Simulation summary

According to r2SCAN+U, MnCl2 (I-42d, #122) has a ρ of 2.47 g cm⁻³ and a signed distance to the hull of all other phases (positive above) of 79 meV per atom. Experimentally, MnCl2 (C19, R-3m) has a density of 2.977 g/cm³.